With r²SCAN on HSE06 geometries, we obtain for C_O-F_i in monoclinic HfO2 (charge 0, spin 1/2, on the O site with 3 Hf at a mean 2.08 Å, about C1 symmetry, nucleus: O with 4 Hf at 2.11 to 2.26 Å, 2.95 Å from the atom with the most spin) (remark: a lower, rearranged state exists) a nuclear quadrupole coupling constant of ¹⁷O of -0.92 MHz and a spin density integrated over the atom's Voronoi cell of 0.023 electrons.

With r²SCAN on HSE06 geometries, we obtain for Al_Si-Ge_Si in α-quartz SiO2 (charge 0, spin 1/2, about C1 symmetry, nucleus: O with 1 Si at 1.62 Å and 1 Ge at 1.71 Å, 2.82 Å from the atom with the most spin) (remark: HSE06, which gave the structure, may spread the hole too far) a nuclear quadrupole coupling constant of ¹⁷O of -6.63 MHz and a spin density integrated over the atom's Voronoi cell of 0.040 electrons.

Calculations on N on O's site next to a vacancy of O in α-Al2O3 [R-3c] (charge +2, spin 1/2, about C1 symmetry, nucleus: O with 4 Al at 1.83 to 2.03 Å, 2.78 Å from the atom with the most spin) with r²SCAN on HSE06 geometries yield a nuclear quadrupole coupling constant of ¹⁷O of 2.13 MHz and a spin density integrated over the atom's Voronoi cell of 0.033 electrons.